DFT results

Calculations on an ordered monolayer of the amine C10H6F17N (R-NH2 → RNH2*, R = 1H,1H,2H,2H-perfluorodecyl) on bare Ag(111) with optB88-vdW on rev-vdW-DF2 geometries (remark: this kind of calculation missed its lab check) yield a packing density with the lowest energy per molecule (out of 2.32, 2.78 and 3.47) of 2.78 molecules/nm².
With r2SCAN+rVV10 on rev-vdW-DF2 geometries, we obtain for an ordered monolayer of the thiol C8H18S (R-SH → RS* + ½ H2, R = octyl) on bare Cu(110) (remark: this kind of calculation missed its lab check; without the metal adatoms that real thiolates bind) a packing density with the lowest energy per molecule (out of 3.72, 4.46 and 5.58) of 4.46 molecules/nm².
Calculations on an ordered monolayer of the phosphonic acid C6H7O3P (R-PO(OH)2 → RPO3H* + ½ H2, R = phenyl) on bare Ni(111) with r2SCAN+rVV10 on rev-vdW-DF2 geometries (remark: this kind of calculation missed its lab check) yield a packing density with the lowest energy per molecule (out of 3.21, 3.85 and 4.81) of 3.85 molecules/nm².
With optB88-vdW on rev-vdW-DF2 geometries, we obtain for an ordered monolayer of the amine C8H19N (R-NH2 → RNH2*, R = octyl) on adsorbate-free β-phase Mo₂N(001) (remark: this kind of calculation missed its lab check; r2SCAN+rVV10's magnetism here may be an artefact) a packing density with the lowest energy per molecule (out of 3.69 and 5.54) of 3.69 molecules/nm².
Calculations on an ordered monolayer of the amine C18H39N (R-NH2 → RNH2*, R = octadecyl) on adsorbate-free rutile-type TiO₂(110) with rev-vdW-DF2 (remark: this kind of calculation missed its lab check; sensitive to the slab's thickness; at one density or more, not every molecule is bonded to the surface) yield a packing density with the lowest energy per molecule (out of 2.61, 3.49 and 5.23) of 2.61 molecules/nm².
Calculations on an ordered monolayer of the alcohol C8H18O (R-OH → RO* + ½ H2, R = octyl) on bare Ir(111) with rev-vdW-DF2 (remark: this kind of calculation missed its lab check) yield a packing density with the lowest energy per molecule (out of 3.93, 4.49 and 5.24) of 3.93 molecules/nm².
Calculations on an ordered monolayer of the thiol C12H26S (R-SH → RS* + ½ H2, R = dodecyl) on adsorbate-free NiAl(110) with optB88-vdW on rev-vdW-DF2 geometries (remark: this kind of calculation missed its lab check) yield a packing density with the lowest energy per molecule (out of 3.46 and 4.33) of 3.46 molecules/nm².
With rev-vdW-DF2, we obtain for an ordered monolayer of the thiol C4H10S (R-SH → RS* + ½ H2, R = butyl) on adsorbate-free TiC(100) (remark: this kind of calculation missed its lab check) a packing density with the lowest energy per molecule (out of 3.57, 4.29 and 5.36) of 3.57 molecules/nm².
Calculations on an ordered monolayer of the phosphonic acid C18H39O3P (R-PO(OH)2 → RPO3H* + ½ H2, R = octadecyl) on bare Ti(0001) with r2SCAN+rVV10 on rev-vdW-DF2 geometries (remark: this kind of calculation missed its lab check; r2SCAN+rVV10's magnetism here may be an artefact; at one density or more, without spin, though the layer may be magnetic; at one density or more, a packing that reacted further is lower, so the layer may not last; at one density or more, a packing with broken molecules is lower, so the layer may not last) yield a packing density with the lowest energy per molecule (out of 3.37, 3.85 and 4.49) of 4.49 molecules/nm².
Calculations on an ordered monolayer of the phosphonic acid C8H19O3P (R-PO(OH)2 → RPO3* + H2, R = octyl) on bare Pt(111) with r2SCAN+rVV10 on rev-vdW-DF2 geometries (remark: this kind of calculation missed its lab check) yield a packing density with the lowest energy per molecule (out of 3.75, 4.28 and 5) of 4.28 molecules/nm².
With optB88-vdW on rev-vdW-DF2 geometries, we obtain for an ordered monolayer of the sulfonic acid C8H18O3S (R-SO3H → RSO3* + H*, R = octyl, H* on a surface anion) on bare hexagonal La2O3(0001) (remark: this kind of calculation missed its lab check; at one density or more, includes a rearrangement of the surface) a packing density with the lowest energy per molecule (out of 2.99, 3.74 and 4.99) of 3.74 molecules/nm².
With BEEF-vdW on rev-vdW-DF2 geometries, we obtain for an ordered monolayer of the thiol C11H25NS (R-SH → RS* + ½ H2, R = 11-aminoundecyl) on bare Co(0001) (remark: this kind of calculation missed its lab check) a packing density with the lowest energy per molecule (out of 3.81, 4.76 and 5.44) of 3.81 molecules/nm².